Q: What does B3LYP-D4/C-PCM with no outer waters give for the water-solvated [NbO(H3SiO4)2(OH)(H2O)2] complex (distorted octahedral, singlet, ligand bound by 2 O, protonated at O ×6; ligand, in any protonation state: silicate)?
A: The highest harmonic frequency is 3845 cm⁻¹.

Q: What does B3LYP-D4/C-PCM with no outer waters give for aqueous [PdI(H2O)3]⁺ (square planar, singlet)?
A: The highest harmonic frequency is 3790 cm⁻¹.

Task: estimate the B3LYP-D4/C-PCM with no outer waters result for aqueous [Hf(H2P2O7)(OH)2(H2O)4] (capped trigonal prismatic, singlet, ligand bound by 1 phosphoryl O, protonated at phosphoryl O ×2; ligand, in any protonation state: pyrophosphate).
Answer: highest harmonic frequency 3844 cm⁻¹

Q: What does B3LYP-D4/C-PCM with no outer waters give for [Sb(O2)(OH)5]²⁻(aq) (octahedral, singlet, ligand bound by 1 O; ligand, in any protonation state: peroxide)?
A: The highest harmonic frequency is 3786 cm⁻¹.

Task: estimate the B3LYP-D4/C-PCM with no outer waters result for the water-solvated [Ce(C2H5O7P2)(H2O)6] complex (dodecahedral, doublet, ligand bound by 2 phosphoryl O, protonated at alcohol O and phosphoryl O; ligand, in any protonation state: 1-hydroxyethane-1,1-diphosphonate).
Answer: highest harmonic frequency 3840 cm⁻¹

Q: What does B3LYP-D4/C-PCM with no outer waters give for [Ru(C3H4N2)2(OH)(H2O)3]²⁺(aq) (octahedral, doublet, ligand bound by 2 ring N, protonated at ring N ×2; ligand, in any protonation state: imidazole)?
A: The highest harmonic frequency is 3806 cm⁻¹.